tetragonal intermetallic V4InAl [P4/mmm] by DFT (r2SCAN) => field gradient Vzz (In) -9.62 ×10²¹ V/m², field gradient's asymmetry (In) 0.00, quadrupole coupling size (In) 180 MHz, highest NQR line (In) 29.9 MHz, field gradient Vzz (Al) -2.33 ×10²¹ V/m², field gradient's asymmetry (Al) 0.00
trigonal intermetallic SrMgAu2Zn2 [P-3m1] by DFT (r2SCAN) => interband ε2 (3 eV) 12, interband ε2 (5 eV) 4.0
tetragonal lutetium manganese silicide (LuMn2Si2) [I4/mmm] by DFT (r2SCAN) => net magnetic moment 0.00 μB per atom
monoclinic intermetallic Zr3Pd4Bi4 [Pm] by DFT (r2SCAN) => elastic constant (C46) -3.5 GPa
triclinic lithium beryllium hydride (LiBeH3) [P-1] by DFT (r2SCAN) => calculated least direct gap 5.47 eV
tetragonal Pr2Ti2O5S2 [I4/mmm] by DFT (r2SCAN) => elastic constant (C11) 248 GPa, elastic constant (C12) 90.8 GPa, elastic constant (C13) 95.1 GPa, elastic constant (C33) 160 GPa, elastic constant (C44) 41.0 GPa, elastic constant (C66) 116 GPa
hexagonal Zr5Sb3As [P6_3/mcm] by DFT (r2SCAN) => unscreened plasma energy of free electrons 3.24 eV, least unscreened plasma energy over polarisations 2.90 eV, lowest plasmon 18.12 eV, plasmonic quality −ε1/ε2 at 633 nm 0.33, sunlight absorbed by an opaque piece 43 %, daylight through a 10 nm film 32 %
orthorhombic intermetallic Ca3Al8 [Immm] by DFT (r2SCAN) => electrons per atom (filled shells, Al 3p) 2.5, band centre from the Fermi level (filled shells, Al 3p) -2.79 eV